Relaxed structures from a DFT study of Nb at the coincidence interface of Cu(111) with Ti-terminated TiN(111)

They can include metastable forms and reference structures, such as a clean host or a free molecule. Learned potentials proposed many of the starting structures, and made any amorphous part.

A slab (Cu83N27NbTi36, net moment 5.6 μB), relaxed in r2SCAN with the first 30 atoms held:
147
Lattice="7.5849 4.3791 0 -7.5849 4.3791 0 0 0 34.93" pbc="T T F"
N -1.696 2.94 12.618
N 3.361 2.94 12.618
N 0.833 7.319 12.618
N 0.833 1.48 12.66
N -4.224 4.399 12.66
N 0.833 4.399 12.66
N 5.889 4.399 12.66
N -1.696 5.859 12.66
N 3.361 5.859 12.66
Ti -2.523 1.507 13.802
Ti 2.534 1.507 13.802
Ti -0.041 2.94 13.802
Ti 5.015 2.94 13.802
Ti -2.523 4.372 13.802
Ti 2.534 4.372 13.802
Ti 0.006 5.886 13.802
Ti 2.487 7.319 13.802
Ti 0.006 8.751 13.802
Cu -1.696 2.94 16.009
Cu 3.361 2.94 16.009
Cu 0.833 7.319 16.009
Cu -0.502 0.866 16.082
Cu -4.089 2.943 16.082
Cu 0.968 2.943 16.082
Cu -5.553 5.011 16.082
Cu -0.496 5.011 16.082
Cu 4.561 5.011 16.082
Cu -3.03 5.244 16.082
Cu 2.026 5.245 16.082
Cu -1.56 7.322 16.082
Ti -0.01 0.019 6.502
Ti -2.538 1.48 6.502
Ti 2.519 1.48 6.502
Ti -5.067 2.939 6.502
Ti -0.01 2.939 6.502
Ti 5.046 2.939 6.502
Ti -2.538 4.399 6.502
Ti 2.519 4.399 6.502
Ti -0.01 5.859 6.502
N -0.853 1.48 7.655
N -3.381 2.939 7.655
N 1.676 2.939 7.655
N -5.909 4.399 7.655
N -0.853 4.399 7.655
N 4.204 4.399 7.655
N -3.381 5.859 7.655
N 1.676 5.859 7.655
N -0.852 7.318 7.655
Ti 0.833 1.48 8.877
Ti -1.695 2.939 8.881
Ti 3.361 2.939 8.881
Ti -4.224 4.399 8.877
Ti 0.833 4.399 8.877
Ti 5.89 4.399 8.877
Ti -1.695 5.859 8.877
Ti 3.361 5.859 8.877
Ti 0.833 7.318 8.881
N -0.01 0.019 10.149
N -2.538 1.48 10.149
N 2.519 1.48 10.149
N -5.067 2.939 10.15
N -0.011 2.94 10.15
N 5.046 2.939 10.15
N -2.538 4.399 10.149
N 2.519 4.399 10.149
N -0.01 5.859 10.149
Ti -0.851 1.476 11.425
Ti -3.385 2.94 11.424
Ti 1.671 2.939 11.424
Ti -5.907 4.403 11.424
Ti -0.851 4.403 11.424
Ti 4.206 4.403 11.424
Ti -3.379 5.855 11.425
Ti 1.678 5.855 11.425
Ti -0.857 7.319 11.424
Cu -2.933 2.19 18.152
Cu -0.419 2.24 18.156
Cu 2.121 2.191 18.153
Cu -6.778 4.394 18.155
Cu -4.219 4.4 18.159
Cu -1.722 4.393 18.156
Cu 0.837 4.402 18.159
Cu 3.335 4.393 18.155
Cu 5.893 4.402 18.159
Cu -2.947 6.619 18.155
Cu -0.406 6.567 18.153
Cu 2.108 6.618 18.155
Cu -1.685 1.483 20.224
Cu 0.838 1.48 20.216
Cu -5.485 3.675 20.222
Cu -2.958 3.667 20.225
Cu -0.428 3.675 20.22
Cu 2.098 3.667 20.224
Cu 4.628 3.675 20.222
Cu -4.218 5.864 20.217
Cu -1.69 5.859 20.216
Cu 0.843 5.86 20.224
Cu 3.372 5.862 20.21
Cu -0.43 8.04 20.217
Cu -0.421 0.743 22.277
Cu -4.211 2.944 22.289
Cu -1.685 2.943 22.287
Cu 0.839 2.942 22.286
Cu 3.365 2.946 22.288
Cu -5.483 5.135 22.288
Cu -2.958 5.138 22.277
Cu -0.423 5.131 22.285
Cu 2.115 5.137 22.275
Cu 4.638 5.135 22.288
Cu -1.687 7.316 22.289
Cu 0.842 7.317 22.288
Cu -0.42 2.198 24.347
Cu -6.744 4.392 24.348
Cu -4.22 4.41 24.348
Cu -1.698 4.41 24.348
Cu 0.857 4.411 24.345
Cu 3.379 4.409 24.35
Cu 5.903 4.393 24.348
Cu -2.959 6.595 24.348
Cu 2.117 6.595 24.35
Cu -2.942 2.217 24.364
Cu 2.101 2.217 24.361
Cu -0.421 6.584 24.361
Cu -1.717 1.44 26.432
Cu 0.881 1.44 26.429
Cu -5.474 3.673 26.407
Cu -3.002 3.666 26.432
Cu 2.164 3.666 26.431
Cu 4.638 3.674 26.407
Cu -4.206 5.861 26.419
Cu -1.703 5.914 26.429
Cu 0.866 5.913 26.431
Cu 3.369 5.86 26.421
Cu -0.418 8.058 26.419
Nb -0.42 3.672 26.585
Cu -0.416 0.774 28.465
Cu -4.237 2.924 28.477
Cu 3.402 2.925 28.477
Cu -5.444 5.12 28.474
Cu -2.929 5.125 28.465
Cu 2.096 5.125 28.468
Cu 4.609 5.12 28.478
Cu -1.678 7.356 28.474
Cu 0.843 7.356 28.476
Cu 0.888 2.919 28.649
Cu -0.418 5.181 28.649
Cu -1.723 2.92 28.651

A slab (Cu84N27NbTi36, net moment 4.6 μB), relaxed in r2SCAN with the first 30 atoms held:
148
Lattice="7.5849 4.3791 0 -7.5849 4.3791 0 0 0 34.93" pbc="T T F"
N -1.696 2.94 12.618
N 3.361 2.94 12.618
N 0.833 7.319 12.618
N 0.833 1.48 12.66
N -4.224 4.399 12.66
N 0.833 4.399 12.66
N 5.889 4.399 12.66
N -1.696 5.859 12.66
N 3.361 5.859 12.66
Ti -2.523 1.507 13.802
Ti 2.534 1.507 13.802
Ti -0.041 2.94 13.802
Ti 5.015 2.94 13.802
Ti -2.523 4.372 13.802
Ti 2.534 4.372 13.802
Ti 0.006 5.886 13.802
Ti 2.487 7.319 13.802
Ti 0.006 8.751 13.802
Cu -1.696 2.94 16.009
Cu 3.361 2.94 16.009
Cu 0.833 7.319 16.009
Cu -0.502 0.866 16.082
Cu -4.089 2.943 16.082
Cu 0.968 2.943 16.082
Cu -5.553 5.011 16.082
Cu -0.496 5.011 16.082
Cu 4.561 5.011 16.082
Cu -3.03 5.244 16.082
Cu 2.026 5.245 16.082
Cu -1.56 7.322 16.082
Nb -1.697 2.937 4.464
Ti -0.024 0.044 6.476
Ti -2.512 1.525 6.516
Ti 2.518 1.479 6.492
Ti -5.038 2.939 6.476
Ti -0.063 2.939 6.516
Ti 5.047 2.939 6.492
Ti -2.512 4.353 6.516
Ti 2.518 4.4 6.492
Ti -0.024 5.834 6.476
N 1.69 2.939 7.643
N -5.912 4.394 7.631
N 4.197 4.386 7.643
N -3.388 5.871 7.643
N 1.673 5.863 7.631
N -0.847 7.318 7.631
N -0.85 1.475 7.694
N -3.386 2.939 7.694
N -0.85 4.403 7.693
Ti 0.845 1.478 8.872
Ti -1.695 2.939 8.93
Ti 3.361 2.939 8.875
Ti -4.231 4.409 8.872
Ti 0.845 4.4 8.872
Ti 5.885 4.388 8.872
Ti 3.354 5.849 8.872
Ti -1.701 5.87 8.872
Ti 0.833 7.319 8.86
N -0.009 0.018 10.142
N -5.068 2.939 10.142
N -0.009 5.86 10.142
N -2.541 1.475 10.157
N 2.519 1.481 10.151
N -0.004 2.939 10.157
N 5.046 2.939 10.151
N -2.541 4.404 10.157
N 2.519 4.398 10.151
Ti -0.849 1.474 11.427
Ti -3.389 2.94 11.426
Ti 1.669 2.94 11.422
Ti -5.908 4.402 11.421
Ti -0.849 4.406 11.426
Ti 4.207 4.405 11.422
Ti -3.378 5.854 11.422
Ti 1.677 5.856 11.421
Ti -0.856 7.319 11.421
Cu -2.936 2.19 18.154
Cu -0.421 2.241 18.154
Cu 2.12 2.19 18.154
Cu -6.779 4.393 18.155
Cu -4.222 4.401 18.158
Cu -1.723 4.393 18.155
Cu 0.835 4.401 18.158
Cu 3.334 4.393 18.154
Cu 5.891 4.401 18.158
Cu -2.949 6.62 18.154
Cu -0.408 6.569 18.154
Cu 2.107 6.62 18.154
Cu -1.688 1.482 20.222
Cu 0.836 1.48 20.215
Cu -5.488 3.675 20.222
Cu -2.962 3.667 20.222
Cu -0.431 3.675 20.222
Cu 2.095 3.667 20.223
Cu 4.625 3.675 20.222
Cu -4.216 5.861 20.222
Cu -1.693 5.859 20.215
Cu 0.84 5.861 20.222
Cu 3.364 5.859 20.215
Cu -0.433 8.046 20.223
Cu -0.429 0.751 22.286
Cu -4.223 2.94 22.286
Cu -1.694 2.941 22.285
Cu 0.834 2.94 22.286
Cu 3.363 2.941 22.285
Cu -5.486 5.131 22.285
Cu -2.957 5.13 22.286
Cu -0.43 5.132 22.285
Cu 2.1 5.13 22.286
Cu 4.627 5.131 22.285
Cu -1.695 7.319 22.286
Cu 0.834 7.32 22.285
Cu -2.956 2.213 24.351
Cu -0.427 2.212 24.352
Cu 2.101 2.213 24.351
Cu -6.748 4.402 24.351
Cu -4.22 4.402 24.351
Cu -1.691 4.402 24.351
Cu 0.837 4.402 24.351
Cu 3.365 4.402 24.351
Cu 5.893 4.402 24.351
Cu -2.955 6.591 24.352
Cu -0.427 6.592 24.351
Cu 2.101 6.591 24.352
Cu -1.688 1.485 26.411
Cu 0.84 1.484 26.41
Cu -5.481 3.674 26.411
Cu -2.953 3.674 26.41
Cu -0.424 3.674 26.411
Cu 2.104 3.674 26.41
Cu 4.632 3.674 26.411
Cu -4.217 5.864 26.411
Cu -1.688 5.863 26.41
Cu 0.84 5.864 26.411
Cu 3.369 5.863 26.41
Cu -0.425 8.053 26.41
Cu -0.425 0.755 28.452
Cu -4.217 2.944 28.452
Cu -1.689 2.944 28.453
Cu 0.839 2.944 28.452
Cu 3.368 2.944 28.453
Cu -5.481 5.134 28.452
Cu -2.953 5.134 28.452
Cu -0.425 5.134 28.452
Cu 2.104 5.134 28.452
Cu 4.632 5.133 28.452
Cu -1.689 7.323 28.452
Cu 0.839 7.323 28.453

A slab (Cu83N27NbTi36, net moment 5.8 μB), relaxed in r2SCAN with the first 30 atoms held:
147
Lattice="7.5849 4.3791 0 -7.5849 4.3791 0 0 0 34.93" pbc="T T F"
N -1.696 2.94 12.618
N 3.361 2.94 12.618
N 0.833 7.319 12.618
N 0.833 1.48 12.66
N -4.224 4.399 12.66
N 0.833 4.399 12.66
N 5.889 4.399 12.66
N -1.696 5.859 12.66
N 3.361 5.859 12.66
Ti -2.523 1.507 13.802
Ti 2.534 1.507 13.802
Ti -0.041 2.94 13.802
Ti 5.015 2.94 13.802
Ti -2.523 4.372 13.802
Ti 2.534 4.372 13.802
Ti 0.006 5.886 13.802
Ti 2.487 7.319 13.802
Ti 0.006 8.751 13.802
Cu -1.696 2.94 16.009
Cu 3.361 2.94 16.009
Cu 0.833 7.319 16.009
Cu -0.502 0.866 16.082
Cu -4.089 2.943 16.082
Cu 0.968 2.943 16.082
Cu -5.553 5.011 16.082
Cu -0.496 5.011 16.082
Cu 4.561 5.011 16.082
Cu -3.03 5.244 16.082
Cu 2.026 5.245 16.082
Cu -1.56 7.322 16.082
Ti -0.01 0.019 6.502
Ti -2.538 1.48 6.502
Ti 2.519 1.48 6.502
Ti -5.067 2.939 6.502
Ti -0.01 2.939 6.502
Ti 5.047 2.939 6.502
Ti -2.538 4.399 6.502
Ti 2.519 4.399 6.502
Ti -0.01 5.859 6.502
N -0.853 1.48 7.655
N -3.381 2.939 7.655
N 1.676 2.939 7.656
N -5.909 4.399 7.655
N -0.853 4.399 7.655
N 4.204 4.399 7.655
N -3.381 5.859 7.655
N 1.676 5.859 7.655
N -0.853 7.318 7.655
Ti 0.833 1.479 8.877
Ti -1.695 2.939 8.881
Ti 3.361 2.939 8.881
Ti -4.224 4.399 8.877
Ti 0.833 4.399 8.877
Ti 5.89 4.399 8.877
Ti -1.695 5.859 8.877
Ti 3.361 5.859 8.877
Ti 0.833 7.318 8.881
N -0.01 0.019 10.15
N -2.538 1.48 10.15
N 2.519 1.48 10.15
N -5.067 2.939 10.15
N -0.011 2.94 10.15
N 5.046 2.939 10.15
N -2.538 4.399 10.15
N 2.519 4.399 10.15
N -0.01 5.859 10.15
Ti -0.851 1.476 11.425
Ti -3.386 2.939 11.424
Ti 1.671 2.939 11.424
Ti -5.907 4.403 11.424
Ti -0.85 4.404 11.424
Ti 4.206 4.404 11.424
Ti -3.379 5.855 11.424
Ti 1.678 5.855 11.424
Ti -0.858 7.319 11.424
Cu -2.938 2.188 18.154
Cu -0.421 2.24 18.153
Cu 2.119 2.19 18.153
Cu -6.78 4.393 18.154
Cu -4.221 4.401 18.159
Cu -1.722 4.392 18.154
Cu 0.834 4.4 18.156
Cu 3.332 4.392 18.153
Cu 5.89 4.401 18.159
Cu -2.949 6.618 18.155
Cu -0.407 6.57 18.155
Cu 2.106 6.62 18.155
Cu -1.686 1.484 20.221
Cu 0.836 1.482 20.215
Cu -5.488 3.677 20.222
Cu -2.959 3.666 20.222
Cu -0.429 3.675 20.223
Cu 2.095 3.667 20.223
Cu 4.624 3.675 20.222
Cu -4.218 5.863 20.221
Cu -1.691 5.859 20.215
Cu 0.841 5.859 20.221
Cu 3.363 5.859 20.215
Cu -0.433 8.048 20.223
Cu -0.425 0.752 22.287
Cu -4.221 2.942 22.284
Cu -1.692 2.945 22.287
Cu 0.836 2.942 22.286
Cu 3.364 2.945 22.287
Cu -5.486 5.132 22.286
Cu -2.959 5.135 22.281
Cu -0.429 5.133 22.286
Cu 2.103 5.132 22.288
Cu 4.633 5.136 22.28
Cu -1.693 7.321 22.284
Cu 0.836 7.317 22.28
Cu -0.426 2.214 24.346
Cu 2.103 2.214 24.348
Cu 0.838 4.405 24.347
Cu 3.374 4.408 24.349
Cu -2.949 2.218 24.352
Cu -6.745 4.396 24.35
Cu -4.222 4.406 24.352
Cu -1.696 4.408 24.351
Cu 5.899 4.407 24.351
Cu -2.959 6.597 24.353
Cu -0.426 6.589 24.353
Cu 2.104 6.587 24.353
Cu -1.679 1.492 26.419
Cu 0.84 1.485 26.413
Cu -5.484 3.661 26.412
Cu -2.964 3.686 26.413
Cu -0.425 3.675 26.414
Cu 2.105 3.676 26.414
Cu 4.644 3.685 26.413
Cu -4.227 5.871 26.418
Cu -1.703 5.869 26.411
Cu 0.839 5.853 26.418
Cu 3.383 5.87 26.412
Cu -0.421 8.04 26.413
Cu -0.452 0.709 28.48
Cu -4.218 2.946 28.476
Cu -1.744 2.946 28.481
Cu 3.422 2.947 28.48
Cu -5.456 5.087 28.479
Cu -2.955 5.137 28.483
Cu 4.633 5.136 28.486
Cu -0.454 5.183 28.479
Cu 2.131 5.183 28.479
Cu -1.69 7.325 28.476
Cu 0.839 7.323 28.484
Nb 0.838 2.946 28.616

A slab (Cu84N27NbTi36, net moment 0.5 μB), relaxed in r2SCAN with the first 30 atoms held:
148
Lattice="7.5849 4.3791 0 -7.5849 4.3791 0 0 0 34.93" pbc="T T F"
N -1.696 2.94 12.618
N 3.361 2.94 12.618
N 0.833 7.319 12.618
N 0.833 1.48 12.66
N -4.224 4.399 12.66
N 0.833 4.399 12.66
N 5.889 4.399 12.66
N -1.696 5.859 12.66
N 3.361 5.859 12.66
Ti -2.523 1.507 13.802
Ti 2.534 1.507 13.802
Ti -0.041 2.94 13.802
Ti 5.015 2.94 13.802
Ti -2.523 4.372 13.802
Ti 2.534 4.372 13.802
Ti 0.006 5.886 13.802
Ti 2.487 7.319 13.802
Ti 0.006 8.751 13.802
Cu -1.696 2.94 16.009
Cu 3.361 2.94 16.009
Cu 0.833 7.319 16.009
Cu -0.502 0.866 16.082
Cu -4.089 2.943 16.082
Cu 0.968 2.943 16.082
Cu -5.553 5.011 16.082
Cu -0.496 5.011 16.082
Cu 4.561 5.011 16.082
Cu -3.03 5.244 16.082
Cu 2.026 5.245 16.082
Cu -1.56 7.322 16.082
Nb -1.695 2.938 4.45
Ti -0.025 0.046 6.47
Ti -2.514 1.522 6.519
Ti 2.518 1.479 6.492
Ti -5.037 2.939 6.47
Ti -0.059 2.939 6.519
Ti 5.048 2.939 6.492
Ti -2.514 4.357 6.519
Ti 2.518 4.4 6.493
Ti -0.024 5.833 6.47
N 1.69 2.939 7.643
N -5.912 4.394 7.629
N 4.197 4.386 7.643
N -3.388 5.871 7.643
N 1.673 5.863 7.629
N -0.848 7.318 7.629
N -0.85 1.475 7.692
N -3.385 2.939 7.692
N -0.85 4.403 7.692
Ti 0.844 1.478 8.873
Ti -1.695 2.939 8.927
Ti 3.361 2.939 8.874
Ti -4.23 4.408 8.873
Ti 0.843 4.4 8.873
Ti 5.885 4.389 8.873
Ti -1.7 5.868 8.873
Ti 3.355 5.85 8.873
Ti 0.833 7.318 8.857
N -0.009 0.018 10.142
N -5.069 2.939 10.142
N -0.009 5.861 10.142
N -2.541 1.475 10.156
N 2.519 1.481 10.15
N -0.004 2.94 10.156
N 5.045 2.939 10.15
N -2.541 4.404 10.156
N 2.519 4.398 10.15
Ti -0.849 1.474 11.427
Ti -3.389 2.94 11.426
Ti 1.669 2.94 11.422
Ti -5.908 4.402 11.42
Ti -0.849 4.406 11.426
Ti 4.207 4.405 11.422
Ti -3.378 5.854 11.423
Ti 1.677 5.857 11.42
Ti -0.856 7.319 11.42
Cu -2.936 2.19 18.154
Cu -0.421 2.241 18.154
Cu 2.12 2.19 18.154
Cu -6.779 4.393 18.155
Cu -4.222 4.401 18.158
Cu -1.722 4.393 18.155
Cu 0.835 4.401 18.158
Cu 3.334 4.393 18.154
Cu 5.892 4.401 18.158
Cu -2.949 6.62 18.154
Cu -0.408 6.569 18.154
Cu 2.108 6.62 18.154
Cu -1.688 1.482 20.222
Cu 0.836 1.48 20.215
Cu -5.488 3.675 20.222
Cu -2.961 3.667 20.223
Cu -0.431 3.675 20.222
Cu 2.095 3.667 20.223
Cu 4.625 3.675 20.222
Cu -4.216 5.861 20.222
Cu -1.693 5.859 20.215
Cu 0.841 5.861 20.222
Cu 3.364 5.859 20.215
Cu -0.433 8.046 20.223
Cu -0.429 0.751 22.286
Cu -4.223 2.94 22.286
Cu -1.694 2.941 22.285
Cu 0.834 2.94 22.286
Cu 3.363 2.941 22.285
Cu -5.486 5.132 22.285
Cu -2.957 5.13 22.286
Cu -0.43 5.132 22.285
Cu 2.1 5.13 22.286
Cu 4.627 5.131 22.285
Cu -1.694 7.319 22.286
Cu 0.835 7.32 22.286
Cu -2.955 2.213 24.351
Cu -0.427 2.212 24.352
Cu 2.101 2.213 24.351
Cu -6.748 4.402 24.351
Cu -4.22 4.402 24.351
Cu -1.691 4.402 24.351
Cu 0.837 4.402 24.351
Cu 3.365 4.402 24.351
Cu 5.893 4.402 24.351
Cu -2.955 6.591 24.352
Cu -0.427 6.592 24.351
Cu 2.101 6.591 24.352
Cu -1.688 1.485 26.411
Cu 0.841 1.484 26.41
Cu -5.48 3.674 26.411
Cu -2.953 3.674 26.411
Cu -0.424 3.674 26.411
Cu 2.104 3.675 26.411
Cu 4.633 3.674 26.411
Cu -4.216 5.864 26.411
Cu -1.688 5.863 26.41
Cu 0.84 5.864 26.411
Cu 3.369 5.863 26.41
Cu -0.424 8.054 26.411
Cu -0.424 0.755 28.452
Cu -4.217 2.944 28.452
Cu -1.689 2.944 28.453
Cu 0.84 2.944 28.452
Cu 3.368 2.944 28.453
Cu -5.481 5.134 28.452
Cu -2.953 5.134 28.452
Cu -0.424 5.134 28.452
Cu 2.104 5.134 28.452
Cu 4.632 5.134 28.452
Cu -1.689 7.323 28.452
Cu 0.84 7.323 28.453
